DFT results

Calculations on orthorhombic C₁₀H₄F₂O₂S (Pnma) with r2SCAN+rVV10 shifted to the HSE06 gap yield a refractive index for 589 nm light polarised parallel to the a-axis of 2.05, a refractive index for 589 nm light polarised parallel to the b-axis of 1.93 and an index of refraction along c at a wavelength of 589 nm of 1.63.
Calculations on NaTl2HoI6 (R3) with r2SCAN+rVV10 shifted to the HSE06 gap (remark: 4f levels left out) yield a direct absorption onset at α = 1 μm⁻¹ of 4.11 eV, a calculated optical absorption onset relative to E_g of 0.11 eV, a direct absorption onset at α = 10 μm⁻¹ of 4.23 eV, a direct absorption coefficient at 589 nm of 0.00 per μm and a limiting efficiency of a 0.5-micrometre-thick solar cell based on the direct absorption spectrum of 0.0 %.